Computed values

We ran DFT (r2SCAN) on an Co atom dissolved interstitially in amorphous GeSe₂ (lowest-energy site per supercell, averaged over supercells) (remark: not checked against measurements; a learned potential made the glass; the guest binds to a flaw of the glass in some cells; charge or spin leaves the guest in some cells) and found that its transition level above valence band (0/-1) is 1.03 eV.
We ran DFT (r2SCAN) on Si-terminated fluorite CoSi2(100) with a flat, clean surface (1×1 lateral periodicity) (remark: the bare face reconstructs in a wider cell) and found that its relaxation of the top interlayer spacing (negative if it contracts) is -2.8 %.
When an O atom (bonded to 1 In, 1 Ga and 1 Zn; 3.54 Å from the defect) at an O vacancy holding one H (charge -1; as H on metal; the missing O was bonded to 2 Ga and 1 Zn; nearest metals Ga at 2.0 Å, Ga at 2.2 Å, In at 2.6 Å, Zn at 2.6 Å and Ga at 3.3 Å) in low-density non-crystalline InGaZnO₄ (mass density 5.24 g/cm³) is calculated with LAK on r2SCAN geometries (remark: such values missed their lab check; a learned potential made the glass; it may ionize in a larger cell; metals trap two of the electrons, and in HSE06 such forms are almost never as stable as charge +1), the quadrupole coupling C_Q of ¹⁷O is 5.86 MHz.
When the aqueous equilibrium [GeCl2(OH)2(H2O)] ⇌ [GeCl2(OH)3]⁻ + H⁺ is calculated with LC-ωPBE-D3(BJ)/SMD//B3LYP-D4 with no outer waters and a literature proton hydration energy (remark: the same calculation in ωB97M-V/SMD missed its lab check; the method's mean absolute error on like measurements is 4.1 log units), the pKa at 25 °C is -1.4.
We ran DFT (r2SCAN) on Mn substituting for Sc at the (111) antiphase boundary in cubic Al₃Sc (Pm-3m) (1/2[1-10] translation across the fault plane) and found that its magnetic moment of Mn (on the site nearest the fault plane) is 3.44 μB and its magnetic moment of Mn (far from the fault) is 3.49 μB.
When a Hf atom (in C9H24HfN3; bonded to 3 N, and to O of the surface) of the adsorbed product of the step O-H* + Hf(NEtMe)4 → O-Hf(NEtMe)3* + HNEtMe on OH/H-terminated Si(100)-(2×1) (one of each per dimer, all OH on the same side of the dimer row) (adsorbate coverage of 0.85 per nm²) is calculated with r2SCAN on r2SCAN+rVV10 geometries (remark: the product may have lower forms), the Bader charge of Hf (ground state) is 2.38 e.
When gaseous Ru(allyl)⁺ (triplet, cation of: (allyl)ruthenium) is calculated with r2SCAN-D4//ωB97X-D3(BJ) (remark: the singlet is spin-contaminated, so the true gap is probably about twice this), the electronic energy of the singlet relative to the triplet is 0.40 eV.
We ran ωB97M(2)//PBE0-D3(BJ) on the gas-phase reaction BiMe2(iPr) → BiMe2 + iPr (remark: not checked against measurements) and found that its bond dissociation enthalpy at 298 K is 197.7 kJ/mol.
We ran DFT (r2SCAN) on an O atom (bonded to 2 In and 2 Zn; to 1 In and 2 Zn without the defect; 2.50 Å from the defect) at interstitial H (charge -1; as H on metal; nearest metals Zn at 1.7 Å, In at 2.0 Å, Ga at 2.9 Å, Zn at 2.9 Å and Zn at 3.2 Å) in non-crystalline In–Ga–Zn oxide with [In]:[Ga]:[Zn] = 3:1:2 (remark: such values missed their lab check; a learned potential made the glass; usually not the lowest form at this charge) and found that its quadrupole coupling C_Q of ¹⁷O is -2.86 MHz and its field-gradient asymmetry η is 0.40.
We ran PW6B95-D3(BJ)//ωB97X-D3(BJ) on the gas-phase oxidative addition Co(CO)2(NO) + NH3 → CoH(NH2)(CO)2(NO) (remark: the same calculation in ωB97M-V missed its lab check on activation energies; spin-contaminated) and found that its activation enthalpy at 298 K (from separated reactants, singlet path) is 145.9 kJ/mol.
When gaseous Mg(SH) (name: (sulfanyl)magnesium) is calculated with ωB97M-V//ωB97X-D3(BJ), the Mg 3s share of the orbital emptied by vertical ionization is 69 %, the S 3p share of the orbital emptied by vertical ionization is 19 %, the share of the orbital emptied by vertical ionization that lies outside the free atoms' occupied shells is 10 % and the root-mean-square radius of the orbital emptied by vertical ionization is 2.0 Å.
When wurtzite AlN with Mg on 16.7% of the cation sites and Si on 16.7% of the cation sites ((0001) film at +3% biaxial strain, one quasi-random Al32Mg8Si8N48 cell) is calculated with DFT-LDA (remark: the same calculation in r2SCAN+rVV10 missed its lab check), the optical permittivity perpendicular to c is 4.61 and the optical permittivity along c is 4.77.